DFT results

When Al3Ti3Zr2 [F222] is calculated with DFT-r2SCAN, the mean distance from Zr to its 12 nearest neighbours is 2.949 Å.
When a neutral O_i center in GaCuCa4 [I422] (24-atom cell, from the pure elements) is calculated with AM05 (remark: doubtful: it includes the strain energy of another functional's geometry), the formation energy is -5.14 eV.